| Formula | Symmetry | Functional | Remark | Bulk modulus [GPa] |
|---|---|---|---|---|
| C₃Nb₃Ti | R3m, No. 160 | MACE-MPA-0 (machine-learned potential) | doubtful: the cell is unstable against strain in DFT | 204 |
| CdZnGeO4 | Cm | MACE-MPA-0 (machine-learned potential) | - | 136 |
| CsKTl2Se4 | I422 | DFT-HSE06 | - | 18 |
| Bi2PoSe2 | R3m | vdW-DF-C09 | - | 47 |